First-principles data

MgZnTe$_2$ (space group P$\bar{4}$m2) (start: r²SCAN) was studied in G0W0@r2SCAN, where its least direct gap by G0W0 from r2SCAN equals 3.10 eV and its excess of the least direct gap over the band gap by G0W0 from r2SCAN equals 0.00 eV.
Within r2SCAN+rVV10, Ag$_{32}$Sn$_7$MoSe$_{32}$ (space group Cm) is found to have a bulk modulus of 42 GPa.
Within r2SCAN meta-GGA, Pt$_2$Te$_3$ (space group R$\bar{3}$m) is found to have a bulk modulus of 48 GPa.
Zr$_2$CoCuGe$_2$ (space group Pmc2$_1$) was studied in r2SCAN+rVV10, where its density equals 7.91 g/cm³, its energy above competing phases equals 10 meV/atom, its cohesive energy equals 5.54 eV/atom and its states at Fermi level equals 0.25 per eV per atom.